{"compound": "MgHfSe3", "space_group": "R-3", "method": "GLLB-SC", "average electron effective mass [mₑ]": 0.97}
{"compound": "In3Ga4P6As", "space_group": "R3m", "method": "DFT (LDA)", "remark": "doubtful: it includes the strain energy of another functional's geometry", "ΔE_f [eV/atom]": -0.29}